DFT results

PBE0-D3(BJ)//ωB97X-D3(BJ) gives gaseous Nb(NtBu)H (name: (tert-butylimido)hydridoniobium) (remark: the singlet is spin-contaminated, so the true gap is probably about twice this) an electronic energy difference (singlet minus triplet) of 0.29 eV.
PBE0-D3(BJ)//ωB97X-D3(BJ) gives gaseous TaOBr (name: bromooxotantalum) (remark: the singlet is spin-contaminated, so the true gap may differ much; a ground state's spin is unsure) an electronic energy difference (singlet minus triplet) of 0.06 eV.
r²SCAN-D4//ωB97X-D3(BJ) gives gaseous PtI⁺ (triplet, cation of: platinum monoiodide) (remark: the singlet is spin-contaminated, so the true gap is probably about twice this; the ion may have a lower form) an electronic energy difference (singlet minus triplet) of 0.10 eV.
PBE0-D3(BJ)//ωB97X-D3(BJ) predicts that gaseous Ta(OH)2⁻ (triplet, anion of: dihydroxotantalum) (remark: the singlet is spin-contaminated, so the true gap is probably about twice this) has an electronic energy difference (singlet minus triplet) of 0.29 eV.
ωB97M-V//ωB97X-D3(BJ) gives gaseous BS⁺ (triplet, cation of: boron monosulfide) (remark: the singlet is spin-contaminated, so the true gap is probably about twice this) an electronic energy difference (singlet minus triplet) of 0.13 eV.
PBE0-D3(BJ)//ωB97X-D3(BJ) gives gaseous WCl3⁺ (triplet, cation of: tungsten trichloride) (remark: the singlet is spin-contaminated, so the true gap may differ much; a ground state's spin is unsure) an electronic energy difference (singlet minus triplet) of 0.13 eV.
ωB97M-V//ωB97X-D3(BJ) predicts that gaseous V(NEtMe)4⁻ (triplet, anion of: tetrakis(ethylmethylamido)vanadium) (remark: the singlet is spin-contaminated, so the true gap is probably about twice this) has an electronic energy difference (singlet minus triplet) of 0.36 eV.
ωB97M-V//ωB97X-D3(BJ) gives gaseous MoSF⁺ (triplet, cation of: fluorosulfidomolybdenum) (remark: the singlet is spin-contaminated, so the true gap is probably about twice this) an electronic energy difference (singlet minus triplet) of 0.38 eV.
ωB97M-V//ωB97X-D3(BJ) predicts that gaseous OsOCl⁺ (triplet, cation of: chlorooxoosmium) (remark: the singlet is spin-contaminated, so the true gap may differ much; a ground state's spin is unsure) has an electronic energy difference (singlet minus triplet) of 0.03 eV.
PBE0-D3(BJ)//ωB97X-D3(BJ) gives gaseous IrCp(PMe3) (name: (cyclopentadienyl)(trimethylphosphine)iridium) (remark: the singlet is spin-contaminated, so the true gap is probably about twice this) an electronic energy difference (singlet minus triplet) of 0.20 eV.
B2GP-PLYP-D3(BJ)//ωB97X-D3(BJ) predicts that gaseous MoCl4(PMe3) (name: tetrachloro(trimethylphosphine)molybdenum) (remark: the singlet is spin-contaminated, so the true gap is probably about twice this) has an electronic energy difference (singlet minus triplet) of 0.35 eV.
r²SCAN-D4//ωB97X-D3(BJ) gives gaseous MoBr4 (name: molybdenum tetrabromide) (remark: the singlet is spin-contaminated, so the true gap is probably about twice this) an electronic energy difference (singlet minus triplet) of 0.40 eV.
PBE0-D3(BJ)//ωB97X-D3(BJ) predicts that gaseous RhS⁻ (triplet, anion of: rhodium monosulfide) (remark: the singlet is spin-contaminated, so the true gap is probably about twice this) has an electronic energy difference (singlet minus triplet) of 0.26 eV.
r²SCAN-D4//ωB97X-D3(BJ) gives gaseous Ni(acac)⁺ (triplet, cation of: (acetylacetonato)nickel) (remark: the singlet is spin-contaminated, so the true gap may differ much) an electronic energy difference (singlet minus triplet) of 0.04 eV.
PBE0-D3(BJ)//ωB97X-D3(BJ) gives gaseous IrCl(PF3) (name: chloro(trifluorophosphine)iridium) (remark: the singlet is spin-contaminated, so the true gap may differ much) an electronic energy difference (singlet minus triplet) of 0.21 eV.
PBE0-D3(BJ)//ωB97X-D3(BJ) predicts that gaseous Nb(NMe2)3 (name: tris(dimethylamido)niobium) has an electronic energy difference (singlet minus triplet) of 0.34 eV.